Simulation summary

Q: What does r²SCAN+rVV10 give for dicobalt hexacarbonyl tert-butylacetylene (CCTBA) on bare rhodium (111) (molecular adsorption, coverage 1.01 nm⁻²) (remark: partly dissociated, with a bond stretched by over 18%; at best metastable, as a reacted form is lower in r2SCAN+rVV10)?
A: The shortest Co_ads–Rh_surf bond distance is 2.59 Å, the largest adsorption-induced change in Co-C bond length is 1.577 Å, the largest change in Co-Co bond length on adsorption is 0.268 Å and the largest adsorption-induced change in C-H bond length is 0.069 Å.